First-principles data

[DFT (LDA)] hexagonal Cd₄CuP₃ (P-6m2), at 1 GPa: density of states within about 0.2 eV of the Fermi energy = 0.310 states/eV per atom
[DFT (LDA)] trigonal VMoS₃Te (P3m1), (0001)-plane biaxial strain: +1.2% (remark: doubtful: the average over energy may be far from the value at the Fermi level itself, and can even change the other way): density of states within about 0.2 eV of the Fermi energy = 0.558 states/eV per atom, spin polarization P close to the Fermi level = -10.58 %